Computed values

orthorhombic Ta5NbMo6 (Immm) by DFT-r2SCAN → density of electronic states g(E) within roughly 0.4 eV on either side of the Fermi level 0.727 states/eV per atom
tetragonal Pd4Cu3As (I4/mmm) by DFT-HSE06 → density of electronic states g(E) within roughly 0.4 eV on either side of the Fermi level 0.291 states/eV per atom